Calculated properties

crystal & system & method & remark & loss of lattice thermal conductivity (LTC) at 300 K [%] & increase in thermal resistivity at 300 K [m K/kW] \\
\hline
3C-carborundum & Cu_C defect, charge +3, Cu relaxed off the site, like an interstitial beside a vacancy, no free-carrier scattering, 1e20 defects/cm³ & r2SCAN + T-matrix and Boltzmann transport & this method missed its lab check on dopants that give free carriers; the defect's scattering is probably a little low; may not be converged in the phonon mesh & 65 & 3.6 \\